Calculated properties

hybrid DFT (HSE06) run on alpha-alumina in R-3c, Cuᵢ, charge 0, spin 1/2, about C1 symmetry, nucleus: O with 4 Al at 1.87 to 2.00 Å, 1.89 Å from the atom with the most spin (remark: this charge is never the stable one) finished: net p spin on the atom (in its PAW sphere) = 0.009 electrons
DD-PBE0 on HSE06 geometries run on bixbyite indium oxide, F_O–N_O pair, charge +1, spin 1/2, about C1 symmetry, nucleus: In with 5 O at 2.09 to 2.21 Å and 1 N at 2.54 Å, 2.54 Å from the atom with the most spin (remark: the isotropic part lacks core polarization) finished: isotropic ¹¹⁵In hyperfine coupling a = -191 MHz, axial ¹¹⁵In hyperfine coupling b (A∥ = a + 2b) = 12.7 MHz
r2SCAN-D4//ωB97X-D3(BJ) run on ionizing collision of an electron with a free MoO₂Cl(OH) molecule producing MoOCl(OH) + O⁺ + 2e (remark: not checked against measurements) finished: thermochemical threshold energy at 0 K = 20.29 eV
ωB97M-V//ωB97X-D3(BJ) run on gaseous TiF(NH2), name: amidofluorotitanium (remark: the singlet is spin-contaminated, so the true gap is probably about twice this) finished: electronic energy of the singlet relative to the triplet = 0.32 eV
RPBE run on copper (Cu) in Fm-3m, uniaxial tension along [111] superimposed on a constant hydrostatic pressure of 8 GPa, other stress components relaxed, stress and strain relative to the hydrostatic state (remark: not checked against measurements; in r2SCAN an instability sets in before the peak) finished: ideal tensile strength (first peak of the true stress) = 26.3 GPa, engineering tensile strain at the peak stress = 25 %
ωB97M-V//ωB97X-D3(BJ) run on the reactant complex of the gas-phase ligand exchange Ru(EtCp)2 + AlH3 → RuH(EtCp) + AlH2(EtCp), singlet (remark: not checked against measurements) finished: enthalpy at 298 K relative to the separated reactants = -41.8 kJ/mol
LAK on r2SCAN geometries run on low-density a-InGaZnO₄ (ρ = 5.24 g/cm³), O atom (bonded to 2 In and 1 Ga; 3.48 Å from the defect) at interstitial H (charge -1; as H on metal; nearest metals Zn at 1.6 Å, Zn at 1.7 Å, Ga at 3.0 Å, In at 3.1 Å and Zn at 3.1 Å) (remark: such values missed their lab check; a learned potential made the glass; usually not the lowest form at this charge; includes a lasting rearrangement of the glass) finished: quadrupole coupling C_Q of ¹⁷O = 4.28 MHz
r2SCAN ΔSCF on r2SCAN+rVV10 geometries run on gaseous dicarbonyl(cyclopentadienyl)cobalt (CoCp(CO)2), Co atom (bonded to 7 C), single molecule in vacuum (remark: its calibration, in a metal, may not carry over; less sure for a transition metal in a compound) finished: core-level Co 2p3/2 binding energy (from the vacuum level, calibrated to one measured line) = 786.47 eV